HSE gives Ti3ZnAl (Cmcm) a calculated band gap of 0.00 eV.
GGA-PBEsol predicts that the MgLa2IrO6(010) surface (P21/c) (5.6 Å film) has a calculated band gap of 0.00 eV.
r²SCAN gives the SrRuFeO6(11-20) surface (P312) (7.6 Å film) a calculated band gap of 0.42 eV.
GGA-PBEsol predicts that the Ta4CoSi(101) surface (P4/mcc) (5.8 Å film) has a calculated band gap of 0.00 eV.
HSE predicts that Y5Ru4Ni (P4/mmm) has a calculated band gap of 0.00 eV.
HISS predicts that the NiAuAgIn2(11-20) surface (P3m1) (8.8 Å film) has a calculated band gap of 0.00 eV.
HSE gives YRhZn3Cd (R3m) a calculated band gap of 0.36 eV.
r²SCAN predicts that the Y3Ge2(101) surface (P4/mbm) (7.3 Å film) has a calculated band gap of 0.00 eV.
HISS+SOC gives the BaCaAs2(11-20) surface (P-6m2) (7.1 Å film) (remark: doubtful: the gap is so narrow that the bands may be crossed or inverted) a calculated band gap of 0.12 eV.
SCAN+rVV10 predicts that the (110) surface of AgZn4 (I4/m) (8.7 Å film) has a calculated band gap of 0.00 eV.
HSE gives YScTa2Ir4Sb4 (Pm) a calculated band gap of 1.39 eV.
r²SCAN gives the YScN2(10-10) surface (R-3m) (5.7 Å film) a calculated band gap of 0.00 eV.
MS-B86bl gives the LuPb2(101) surface (I4/mmm) (3.6 Å film) a calculated band gap of 0.00 eV.
GGA-PBEsol gives the distrontium silicate(010) surface (Fddd) (12.7 Å film) a calculated band gap of 2.59 eV.
HSE gives the PdNiCu(110) surface (I4mm) (5.6 Å film) a calculated band gap of 0.00 eV.
HSE gives the K2PdF3Br(010) surface (Amm2) (9.9 Å film) a calculated band gap of 2.86 eV.
r²SCAN predicts that Tc2P3 (C2/m) has a calculated band gap of 0.00 eV.
HSE gives the Ag2Cu7(110) surface (I4/mmm) (7.7 Å film) a calculated band gap of 0.00 eV.
MGGAC gives Zn2SnGeAsSb3 (P1) a calculated band gap of 0.71 eV.
HSEsol predicts that Ba2N2F (C2/c) has a calculated band gap of 0.00 eV.
LDA gives BiMoN3 (C2/c) a calculated band gap of 0.52 eV.
rMS-RPBEl predicts that a (010) surface slab of VMo2 (about 11 Å thick ({110} on the underlying cubic axes), with Cr for the outermost V) has a calculated band gap of 0.00 eV.
HSE12s+SOC predicts that the LaSc2Al3(110) surface (P4/mmm) (4.9 Å film) has a calculated band gap of 0.00 eV.
GGA-PBEsol gives the MnHgSe2(11-20) surface (R-3m) (5.0 Å film) a calculated band gap of 0.00 eV.